Computed values

r2SCAN+rVV10 run on La6Si2BiTe3 (C2/m, #12) finished: 5d orbital population per La atom (occupied states) = 2.0, 4f orbital population per La atom (occupied states) = 0.1, E_F-referenced center of mass of the occupied La 4f partial DOS = -1.76 eV, 3p orbital population per Si atom (occupied states) = 3.1, E_F-referenced center of mass of the occupied Si 3p partial DOS = -1.22 eV, 6s orbital population per Bi atom (occupied states) = 1.5
r2SCAN + spin-orbit coupling run on Cu2CdI2Br2 (P2, #3) finished: SO split-off energy = 0.20 eV, energy separation of the spin-split valence bands = 11 meV, α (VB spin splitting) = 0.30 eV Å, conduction-electron spin splitting = 0.00 meV, conduction-band spin-splitting coefficient α = 0.18 eV Å
r2SCAN meta-GGA run on MgNbCoIr (F-43m, #216) finished: bare plasma frequency ω_pl = 2.63 eV, v_F,rms = 3.05 ×10⁵ m/s, figure of merit ρ_0λ = 23.9 ×10⁻¹⁶ Ω m²
r2SCAN meta-GGA run on K3BiPu2O9 (Cm, #8) finished: hole effective mass along the b axis = 12 m_e
r2SCAN meta-GGA run on SrCrIn5 (P4/mmm) finished: Sr 4d partial density of states at the Fermi level per eV per Sr atom = 0.37, Cr 3d partial density of states at the Fermi level per eV per Cr atom = 0.43, In 5s partial density of states at the Fermi level per eV per In atom = 0.069, In 5p partial density of states at the Fermi level per eV per In atom = 0.29
r2SCAN+rVV10 run on AmS2Cl2 (C2/m, #12) finished: V/N = 27 A^3/atom
r2SCAN meta-GGA run on LaPtGa6 (P4/mmm, #123) finished: nearest-neighbour spacing d(Ga–Ga) = 2.42 Å, distance between the nearest platinum and gallium atoms = 2.57 Å, distance between the nearest lanthanum and gallium atoms = 3.32 Å
r2SCAN+U run on UWO5 (P2221) finished: calculated minimum vertical gap between the valence and conduction bands = 0.75 eV, bandgap calculated with spin–orbit coupling (SOC) = 0.62 eV
r2SCAN meta-GGA run on Sr2Pd4GaAs3 (P-4m2) finished: modulus of elasticity in shear = 30.3 GPa, elastic modulus (E) = 82.1 GPa, Poisson's ratio = 0.35, mass density = 7.51 g/cm3, bulk modulus under hydrostatic loading = 92.8 GPa, A^U = 0.45
r2SCAN+rVV10 run on CsMgAsS3 (P2_1/m, #11) finished: distance between the nearest arsenic and sulfur atoms = 2.24 Å, distance between the nearest magnesium and sulfur atoms = 2.42 Å, distance between the nearest cesium and sulfur atoms = 3.47 Å
r2SCAN meta-GGA run on Rh6GaAl5 (Cmmm, #65) finished: maximum ρλ over the transport axes = 18.2 ×10⁻¹⁶ Ω m²
r2SCAN meta-GGA run on Ta4Rh5Zn (P4/mmm, #123) finished: elastic stiffness constant C11 = 337 GPa, elastic stiffness constant C12 = 173 GPa, elastic stiffness constant C13 = 196 GPa, elastic stiffness constant C33 = 345 GPa, elastic stiffness constant C44 = 107 GPa, elastic stiffness constant C66 = 51.7 GPa
r2SCAN meta-GGA run on Sc2ZrFe4Si4 (Immm) finished: Sc 3d partial density of states at the Fermi level per eV per Sc atom = 0.50, Zr 4d partial density of states at the Fermi level per eV per Zr atom = 0.52, Fe 3d partial density of states at the Fermi level per eV per Fe atom = 0.74, Si 3p partial density of states at the Fermi level per eV per Si atom = 0.12
r2SCAN+rVV10 run on Rb3Al2Bi3 (Cmcm, #63) finished: conduction-band density-of-states effective mass = 0.97 m_e, conduction band effective density of states N_c at 300 K = 2.4e+19 per cm³, energy difference between the first and second conduction bands = 0.61 eV, effective mass of a hole (m*_h) = 0.52 m_e, m_h* (DOS) = 0.68 m_e, valence-band effective DOS at 300 K = 1.4e+19 per cm³
r2SCAN meta-GGA run on ThRh2B2C (I4/mmm, #139) finished: avg. Im ε_inter for λ from 800 to 2500 nm = 14
r2SCAN meta-GGA run on CaNiPdAl5 (Imm2, #44) finished: Im ε_inter at ħω = 3 eV = 16, Im ε_inter at ħω = 5 eV = 5.6